DFT results

Be₂CaGe₂ [P4/nmm, No. 129], (1 0 0) slab, film 8.1 angstroms in thickness by r2SCAN+D3(BJ) => electron work function 4.08 eV
Heusler AlCu₂Zr, (1 1 0) slab, film 8.7 angstroms in thickness by DFT-PBE => electron work function 4.31 eV
Ta2O5, (010) film, about 13 Å thick, with S for the outermost O by DFT-PBE => electron work function 4.26 eV
B2 FeCo [Pm3̄m, No. 221], (1 1 0) slab, film 10.0 angstroms in thickness by DFT (r2SCAN) => electron work function 4.93 eV
titanium, slab cut parallel to the (101̄0) plane, t ≈ 13 Å, outermost Ti atoms replaced with Nb by DFT (LDA) => electron work function 4.32 eV
hexagonal diamond tin, (0001) slab, 15.4 Å slab, dangling bonds saturated with H by PBE+D3 => electron work function 4.52 eV
MoTaC₂ [P6̄m2, No. 187], (112̄0) slab, film 4.4 angstroms in thickness by DFT-PBEsol => electron work function 4.27 eV
LaIr2Si2 [I4/mmm], (100) surface, 8.3 Å film by DFT-PBEsol => electron work function 4.11 eV
lithium-intercalated graphite (LiC₆), (101̄0) slab, film 14.9 angstroms in thickness by optB88-vdW => electron work function 5.82 eV
tellurium, slab cut parallel to the (0001) plane, thickness: approx. 8 Å by hybrid DFT (HSE06) => electron work function 5.03 eV
Na [Pm-3n], (001) surface, 14.1 Å film by DFT-PBE => electron work function 2.59 eV [experiment: Na (phase not stated): work function 2.75 eV (polycrystal or average over low-index faces)]
Sn₈AuNi [C222, No. 21], (0 1 0) slab, film 17.5 angstroms in thickness by DFT-PBE => electron work function 4.04 eV